Calculated properties

Crystal, System, Theory, Remark, Lower bound on the base-10 logarithm of the uptake rate on Mo(110) relative to SiOCH at 250 °C, Lower bound on the base-10 logarithm of the uptake rate on Mo(110) relative to SiOCH at 350 °C, "Upper bound of log_10(r_Mo(110)/r_SiOCH), r = uptake rate, at 250 °C", "Upper bound of log_10(r_Mo(110)/r_SiOCH), r = uptake rate, at 350 °C"
clean Mo(110) vs. SiOCH modelled as methylated a-SiO2 with 2.8 Si-CH3/nm² and 1.4 OH/nm², "initial uptake of tricarbonyl(trimethylenemethane)ruthenium after the inhibitor bis(dimethylamino)dimethylsilane (100 Pa; a layer with a one-molecule gap in each cell wherever it stays, which leaves SiOCH with none), precursor partial pressure 10 Pa", transition-state theory on optB88-vdW//r2SCAN+rVV10 (no better than guessing on published processes), "r2SCAN+rVV10 missed its lab check on sticking probabilities; first steps on ideal surfaces, not a film's selectivity; one patch of a glass that a learned potential made; the limits are for a further step that takes 1 s or no time; the slab may have a lower form; this approach missed its lab check on selectivity; uptake on Mo(110) may be too high; uptake on SiOCH may be too low", 7.5, 7.0, 9.1, 10.5